First-principles data

Task: estimate the r²SCAN+rVV10 result for LuBiCl6 (#5).
Answer: m_e* along b 3.0 m₀, electron effective mass along the a axis 3.5 m₀ and electron effective mass perpendicular to the ab plane 19 m₀

Q: What does r²SCAN+rVV10 give for GaPSe2S2 (#16)?
A: The electron effective mass along the a axis is 0.98 m₀, the m_e* along b is 1.5 m₀ and the m_e*[001] is 3.6 m₀.

Task: estimate the DFT-r2SCAN result for Be2SnSiAs4 (#82).
Answer: ab-plane effective electron mass 0.27 m₀ and m_e*[001] 0.66 m₀

Q: What does r²SCAN+rVV10 give for C12H30Cl2N2NiO6 (P-1)?
A: The effective electron mass at 2° to the [111] direction is 27 m₀.

Task: estimate the DFT-r2SCAN result for TlIn2GaF6 (R-3).
Answer: ab-plane effective electron mass 0.58 m₀ and m_e*[001] 0.46 m₀

Q: What does DFT-r2SCAN give for PuBO3 (#11)?
A: The m_e* along b is 3.3 m₀, the m_e*[001] is 3.9 m₀ and the electron effective mass perpendicular to the bc plane is 30 m₀.

Q: What does DFT-r2SCAN give for Er2O2S (erbium oxysulphide) (#164)?
A: The ab-plane effective electron mass is 0.62 m₀ and the m_e*[001] is 0.82 m₀.

Task: estimate the DFT-r2SCAN result for Gd3IO8 (Cmcm).
Answer: m_e*[001] 0.56 m₀, m_e* along b 1.1 m₀ and electron effective mass along the a axis 1.4 m₀

Task: estimate the r²SCAN+rVV10 result for Fr2ZnS2 (#72).
Answer: m_e*[001] 0.24 m₀, electron effective mass along the a axis 0.24 m₀ and m_e* along b 0.25 m₀

Task: estimate the r²SCAN+rVV10 result for RbMgInCl6 (P312).
Answer: ab-plane effective electron mass 0.87 m₀ and m_e*[001] 0.91 m₀

Task: estimate the DFT-r2SCAN result for Cs2AmTe3O12 (#166).
Answer: ab-plane effective electron mass 6.9 m₀ and m_e*[001] 4.3 m₀

Q: What does r²SCAN+U give for Ba6Mo3O14 (#143)?
A: The ab-plane effective electron mass is 6.9 m₀ and the m_e*[001] is 7.4 m₀.

Q: What does DFT-r2SCAN give for Sr3Mg2Cu2As4 (#164)?
A: The ab-plane effective electron mass is 0.67 m₀ and the m_e*[001] is 0.88 m₀.

Q: What does DFT-r2SCAN give for RbNbF5 (#15)?
A: The m_e*[001] is 1.8 m₀.

Q: What does r²SCAN+rVV10 give for Sr2BiSbS5 (Cmc21)?
A: The m_e* along b is 0.21 m₀, the electron effective mass along the a axis is 0.59 m₀ and the m_e*[001] is 0.74 m₀.

Task: estimate the r²SCAN+rVV10 result for C8H18N10S2 (#2).
Answer: electron effective mass at 4° from the a axis 2.0 m₀, effective electron mass at 6° to the b* axis 18 m₀ and electron m* at 9° relative to the c axis 39 m₀

Task: estimate the r²SCAN+U result for MgCoMn3O8 (#12).
Answer: effective electron mass at 7° to the [10−1] direction 0.74 m₀, m_e* along b 1.6 m₀ and electron mass 27° off the ab-plane normal 2.9 m₀

Q: What does DFT-r2SCAN give for Zn2Pd3O8 (#12)?
A: The electron mass 28° off the ab-plane normal is 0.66 m₀, the effective electron mass at 2° to the [10−1] direction is 2.1 m₀ and the m_e* along b is 2.3 m₀.

Q: What does DFT-r2SCAN give for Gd3NbO7 (#63)?
A: The m_e*[001] is 0.76 m₀, the electron effective mass along the a axis is 6.2 m₀ and the m_e* along b is 12 m₀.

Task: estimate the r²SCAN+U result for MgZnMn2O6 (#146).
Answer: ab-plane effective electron mass 3.7 m₀ and m_e*[001] 2.6 m₀

Task: estimate the DFT-r2SCAN result for CaLaAlO4 (#107).
Answer: ab-plane effective electron mass 0.59 m₀ and m_e*[001] 1.0 m₀

Task: estimate the r²SCAN+rVV10 result for YSbSe3 (#11).
Answer: m_e* along b 0.27 m₀, electron effective mass along the a axis 0.66 m₀ and electron effective mass perpendicular to the ab plane 26 m₀

Task: estimate the r²SCAN+U result for AlVMoO6 (#102).
Answer: ab-plane effective electron mass 3.5 m₀ and m_e*[001] 5.9 m₀

Task: estimate the DFT-r2SCAN result for Na3Ca(CO3)(PO4) (#11).
Answer: electron mass 4° off the ab-plane normal 0.75 m₀ and effective electron mass m*_e (⊥ to that direction) 0.61 m₀